DFT results

r²SCAN on HSE06 geometries run on hexagonal gallium nitride, substitutional aluminum impurity at the gallium site paired with a substitutional manganese impurity at the gallium site (Al_Ga–Mn_Ga), charge -1, spin 5/2, about C1 symmetry, nucleus: Ga with 4 N at 1.91 to 1.96 Å, 3.18 Å from the atom with the most spin (remark: the isotropic part lacks core polarization; in a test radical the isotropic part was over 25% off the all-electron value) finished: ⁶⁹Ga isotropic hyperfine coupling = 9.97 MHz, Ga-69 dipolar hyperfine constant A_dip (A∥ = A_iso + 2A_dip) = 0.60 MHz
r²SCAN on HSE06 geometries run on β-gallium oxide, substitutional chlorine impurity at the oxygen site paired with a substitutional lithium impurity at the gallium site (Cl_O–Li_Ga), charge +1, spin 1, on the Ga site with 4 O at a mean 1.84 Å and the O site with 3 Ga at a mean 1.91 Å, about Cs symmetry, nucleus: Ga with 6 O at 1.93 to 2.07 Å, 1.99 Å from the atom with the most spin, mean of 2 alike (remark: the isotropic part lacks core polarization; in a test radical the isotropic part was over 25% off the all-electron value) finished: ⁶⁹Ga isotropic hyperfine coupling = -30.1 MHz, Ga-69 dipolar hyperfine constant A_dip (A∥ = A_iso + 2A_dip) = -0.30 MHz
r²SCAN on HSE06 geometries run on zinc-blende gallium arsenide (space group F-43m), substitutional boron impurity at the gallium site paired with a gallium vacancy (B_Ga–V_Ga), charge -2, spin 1/2, about Cs symmetry, nucleus: Ga with 4 As at 2.44 to 2.50 Å, 2.5 Å from the atom with the most spin, mean of 2 alike (remark: the isotropic part lacks core polarization; in a test radical the isotropic part was over 25% off the all-electron value) finished: ⁶⁹Ga isotropic hyperfine coupling = -33.7 MHz, Ga-69 dipolar hyperfine constant A_dip (A∥ = A_iso + 2A_dip) = 3.20 MHz
r²SCAN on HSE06 geometries run on HZO (space group Pc), substitutional gallium impurity at the hafnium site paired with a substitutional tungsten impurity at the hafnium site (Ga_Hf–W_Hf), polar orthorhombic phase, Hf and Zr in alternate (001) planes, charge -1, spin 1, about C1 symmetry, nucleus: Ga with 5 O at 1.94 to 2.09 Å, part of the defect, 3.65 Å from the atom with the most spin (remark: the isotropic part lacks core polarization; in a test radical the isotropic part was over 25% off the all-electron value) finished: ⁶⁹Ga isotropic hyperfine coupling = 47.0 MHz, Ga-69 dipolar hyperfine constant A_dip (A∥ = A_iso + 2A_dip) = 1.04 MHz